DFT results

Task: estimate the ωB97M-V//ωB97X-D3(BJ) result for gaseous GaMe2(PH3) (name: dimethyl(phosphine)gallium) (remark: not checked against measurements).
Answer: vertical IP 6.05 eV, adiabatic ionization energy 5.17 eV, vertical EA 0.24 eV, EA_ad 0.86 eV and anion vertical electron detachment energy (VEDE) 1.26 eV